Calculated properties

Within MACE-MPA-0 (machine-learned potential), ZrTi2Pt2NiGe3 [Cm] is found to have a G_H of 58.60 GPa, a Hill Young's modulus E_H of 155.9 GPa, a maximum phonon frequency at Γ (simulation cell) of 248.4 1/cm, a ΔE_mix vs. Imm2 Ti3Pt2NiGe3 and Imm2 Zr3Pt2NiGe3 of 5.978 meV atom⁻¹, an isotropic Poisson ratio (VRH) of 0.331 and an aggregate compressional wave velocity V_P of 5.115 km s⁻¹. Within WC, Co on the Mn site in MnPd5S [P4/mmm] (on 1 of 4 sublattice sites) is found to have a density of states within about 0.4 eV of the Fermi energy of 0.589 states/eV per atom, a spin polarisation in the vicinity of the Fermi level of -11.49 %, a total spin moment m_s of the cell of 17.26 μB and a maximum spin magnetic moment on a single atom of 4.174 μB. A neutral Sc-site vacancy (site 2 of 2) in Sc4CuC2Sb [P-6m2] (32-atom cell, chemical potentials of the pure elements) was studied in MACE-MPA-0 (machine-learned potential), where its formation energy equals 3.5 eV. Within r2SCAN+D3(BJ), Mg2Ga2S5 [P-3m1] is found to have a cell volume per atom of 20 Å3/atom. A 2D sheet of AgC2S2O6F6 [P-1] (1L nanosheet) was studied in rVV10, where its cleaving energy equals 0.2 J/m². Mg2Sn2GeO8 [C2] was studied in PBEsol, where its calculated band gap equals 2.5 eV. Within HSE06, the (010) surface of Sr2PbSnO6 [P21/c] (8.8 Å film) is found to have a calculated smallest valence-to-conduction band gap at the same k-point of 2.228 eV. Within r2SCAN+rVV10, BaSrCrO4 [P21/m] (remark: doubtful: it includes the strain energy of another functional's geometry) is found to have a ΔH_f of -2.8 eV/atom. Within HSE06+D3(BJ), a neutral H interstitial in Li2PdBr6 [P-31m] (27-atom cell) is found to have a calculated HOMO-LUMO gap of 0.000 eV. Within r2SCAN+SOC, a Cs2AgIrCl6(110) slab [Fm-3m] (10.7 Å slab) (remark: doubtful: it includes the strain energy of another functional's geometry) is found to have a surface energy γ of 0.3 J/m². Ga on the In site in In2Te3 [I41md] (on 1 of 12 sublattice sites) was studied in r2SCANh+SOC, where its calculated max. energy gap near E_F equals 1.853 eV and its calculated HOMO-LUMO gap equals 1.853 eV. Measurements on undoped In2Te3 (β, F-43m) find a band gap of 1.02 eV (300 K, indirect, optical). Within MACE-MPA-0 (machine-learned potential), AuRhGeSeS3 [C2/m] is found to have a ΔH_f of -0.3 eV/atom. Within OFR2, Sc3Zn4Al2 [C2/m] (remark: doubtful: it includes the strain energy of another functional's geometry) is found to have a ΔH_f of -0.4 eV/atom. A (010)-oriented film of SrAu2AgGe (approximately 9 Å in thickness, {100}-oriented in the parent tetragonal frame, lead in place of the outermost germanium) was studied in PBEsol, where its mean nearest-neighbour distance equals 2.746 Å, its vertical distance between the top and bottom atoms equals 8.961 Å and its substituent–host nearest-neighbor distance in the film equals 2.755 Å. Within PBEsol, the (100) surface of Sb5Se5S2 [C2/m] (13.1 Å film) is found to have a surface energy γ of 0.3 J/m². Within SevenNet-l3i5 (machine-learned potential), a neutral Mg antisite on the Sr site in SrMg2Ag2Sn2 [R-3m] (28-atom cell, chemical potentials of the pure elements) is found to have a formation energy of 1.8 eV. Within SevenNet-l3i5 (machine-learned potential), a neutral In-site vacancy (next to 1 Au, 1 Cu and 6 Sn) in AuCuInSn3 [P3m1] (36-atom cell, chemical potentials of the pure elements) is found to have a formation energy of 0.4 eV. Within PET-OMat-S (machine-learned potential), Cu on the Au site in TiAu4Zn3 [P4/mmm] (on 1 of 16 sublattice sites) is found to have a ΔE_sub of 0.4 eV. A neutral Th-site vacancy in ThTa2O7 [P-1] (supercell size: 40 atoms) was studied in HSE06, where its calculated max. energy gap near E_F equals 2.110 eV, its calculated HOMO-LUMO gap equals 1.572 eV, its total spin moment m_s of the cell equals 2 μB and its maximum spin magnetic moment on a single atom equals 0.697 μB. a La6AuAg2(10-11) slab [P-3m1] (8.5 Å slab) was studied in MS1, where its vacuum work function equals 2.5 eV. Within PBEsol, Hf3Zr3AuSb2 [P-62m] is found to have a single-crystal elastic constant C33 of 173.3 GPa, a single-crystal elastic constant C44 of 80.57 GPa, an isotropic Poisson ratio (VRH) of 0.284, an aggregate compressional wave velocity V_P of 4.506 km s⁻¹, a polycrystalline shear wave velocity of 2.475 km s⁻¹ and a Debye temperature from elastic wave velocities of 296.5 K. Se on the S site (site 2 of 3) in ordered GaTe0.625S0.375 [P3m1] (on 1 of 9 sublattice sites) was studied in LDA (remark: doubtful: it includes the strain energy of another functional's geometry), where its ΔE_sub equals 0.2 eV. La6SbBi2As3 [C2] was studied in PET-OMAD-S (machine-learned potential), where its polycrystalline shear wave velocity equals 1.430 km s⁻¹ and its Debye temperature from elastic wave velocities equals 151.3 K. Within HSE06+D3(BJ), WMo2S5Te [Cm] is found to have a CBM effective mass of 0.60 m₀. Within SCAN+rVV10, a neutral Ta vacancy (site 2 of 2) in ZrTa3C4 [R-3m] (32-atom cell, from the pure elements) (remark: doubtful: it includes the strain energy of another functional's geometry) is found to have a formation energy of 4.3 eV. Within MS-PBEl, a neutral Ru-site vacancy in RuIr5 [Cmmm] (supercell size: 36 atoms) is found to have a density of states within about 0.4 eV of the Fermi energy of 0.925 states/eV per atom. Ca3MoO6 [R-3] was studied in LDA (remark: doubtful: it includes the strain energy of another functional's geometry), where its ΔH_f equals -3.2 eV/atom. Within r2SCAN, a RhNi(100) slab [I41/amd] (9.0 Å slab) (remark: doubtful: the cells may be in different spin or electronic states, so their differences needn't come from the stated change) is found to have a vacuum work function of 5.1 eV. The (110) surface of MoCu4 [I4/mmm] (3.6 Å film) was studied in r2SCAN+SOC, where its density of states within about 0.2 eV of the Fermi energy equals 0.343 states/eV per atom. a Sb2OS2(100) slab [Cmc21] (7.7 Å slab) was studied in r2SCAN (remark: doubtful: the cells may differ in a second way, such as a distortion that only some of them made, so their differences needn't come from the stated change), where its ionization potential (IP) equals 5.4 eV. Ge on the B site in Ba2BO3Br [P-3m1] (on 1 of 6 sublattice sites) was studied in MS2, where its total spin moment m_s of the cell equals 1 μB and its maximum spin magnetic moment on a single atom equals 0.288 μB. a CoVO4(001) slab [C2/m] (11.8 Å slab) was studied in PBEsol+U (remark: doubtful: it includes the strain energy of another functional's geometry), where its surface energy γ equals 1.1 J/m².